DFT results

Q: What does MACE-MPA-0 (machine-learned potential) give for Ruddlesden-Popper Ba3Zr2S7 [I4/mmm]?
A: The E_f is -1.86 eV/atom.

Task: estimate the PET-OMat-S (machine-learned potential) result for Sr2PdAu3Ge4 [Ibam] (Ibam order with 25% unlike pairs).
Answer: E_f -0.55 eV/atom